Simulation summary

SCAN gives Mo2IrCo5 [Amm2] a density of states within about 0.2 eV of the Fermi level of 0.545 states/eV per atom, a spin polarisation near the Fermi level of 18.69 % and a largest spin moment on one atom of 1.168 μB.

vdW-DF2 predicts that FeIn2S4 [I-4] (-1.5% biaxial strain in the (110) plane, other dimensions held) has a density of states within about 0.2 eV of the Fermi level of 0.520 states/eV per atom, a spin polarisation near the Fermi level of -99.97 % and a largest spin moment on one atom of 3.198 μB.